First-principles data

## B₂Br₃I₃ (P6̄, #174), at 1 GPa
DFT (LDA) results
calculated minimum vertical band gap: 2.331 eV

## palmierite-type Ba₃Nb₂O₈
DFT-PBEsol results
calculated minimum vertical band gap: 4.678 eV

## Hg4ZnS4Se (R3m)
DFT-HSE06 results
calculated minimum vertical band gap: 0.661 eV

## C₄₂H₂₄N₁₆Te₂ (P1̄, #2)
r2SCAN+rVV10 results
remark: doubtful: the cell isn't fully relaxed
calculated minimum vertical band gap: 0.058 eV

## K₂AgCoCl₆ (P3̄m1, #164)
DFT-HSE06 results
calculated minimum vertical band gap: 2.484 eV

## Bi₂WO₆ (Aea2, #41), -2% biaxial strain in the (100) plane
DFT-HSE06 results
calculated minimum vertical band gap: 3.310 eV
hole effective mass (harmonic mean over directions): 5.701 m_0
ΔE vs. the undeformed cell: 4.550 meV per atom
⟨σ∥⟩ (tension positive): -2.617 GPa

## YF3 (P63/mmc)
DFT-PBEsol results
calculated minimum vertical band gap: 7.604 eV

## BaCaAg₂As₂ (P3̄m1, #164), +0.75% uniaxial strain along [11-20]
DFT-HSE06 results
calculated minimum vertical band gap: 0.495 eV
ΔE vs. the undeformed cell: 0.434 meV per atom
longitudinal stress in uniaxial tension (+) or compression (−): 0.760 GPa

## As₄S₃Te₃, 2D form, -1.5% biaxial strain in its plane
DFT-PBEsol results
calculated minimum vertical band gap: 1.094 eV

## C₄H₉NO₂Se (P1̄, #2), +0.5% uniaxial strain along [010]
HSE06+D3(BJ) results
calculated minimum vertical band gap: 5.217 eV

## Ge₂Bi₂Se₅, 2D form
sX-LDA results
calculated minimum vertical band gap: 1.021 eV

## In₄Al₂P₅As (P3m1, #156), -0.8% biaxial strain in the (0001) plane
DFT-HSE06 results
calculated minimum vertical band gap: 1.571 eV
hole effective mass (harmonic mean over directions): 0.281 m_0
ΔE vs. the undeformed cell: 1.538 meV per atom
⟨σ∥⟩ (tension positive): -1.276 GPa

## 4H-SnS₂
B3PW91 results
calculated minimum vertical band gap: 2.747 eV
expt.: SnS2 (CdI2 type, P-3m1): smallest direct gap 2.88 eV (single crystal, forbidden direct transitions, optical absorption)

## Mg2AgAlTe4 (I-42m), -1.5% biaxial strain in the (100) plane
DFT-r2SCAN results
calculated minimum vertical band gap: 2.312 eV

## PbBPO₅ (P3₁21, #152)
DFT-HSE06 results
calculated minimum vertical band gap: 6.193 eV
median optical transition energy: 11.63 eV

## C₆N₆O₃ (P2₁, #4), +2.25% biaxial strain in the (001) plane, other dimensions held
r2SCANh results
calculated minimum vertical band gap: 3.773 eV